DFT results

Formula	Symmetry	Functional	Density of states within about 0.2 eV of the Fermi level [states/eV per atom]
Ni4Cr	I4/m	rMGGAC	1.160